First-principles data

[HSE06] (100)-oriented Sc₃SnO surface (P4/mbm, #127), 9.2 Å film (remark: doubtful: it includes the strain energy of another functional's geometry): E_surf = 1.28 J/m^2
[r2SCAN+rVV10] (112̄0)-oriented HgSnBi₂ surface (R3̄m, #166), 4.4 Å film (remark: doubtful: it includes the strain energy of another functional's geometry): E_surf = 0.39 J/m^2
[HSE12] (101̄0)-oriented Ca₃Pd₂Ga₃Ge surface (P6̄2m, #189), 12.6 Å film (remark: doubtful: it includes the strain energy of another functional's geometry): E_surf = 0.92 J/m^2
[rMS-RPBEl] (010)-oriented PtAu₄Ag surface (Cmc2₁, #36), 14.8 Å film (remark: doubtful: it includes the strain energy of another functional's geometry): E_surf = 0.91 J/m^2